First-principles data

Q: What does SevenNet-0 (machine-learned potential) give for the (110) surface plane of orthorhombic Pd3K2Se4 (Fmmm) (8.2 Å film)?
A: The surface formation energy is 0.44 J m-2.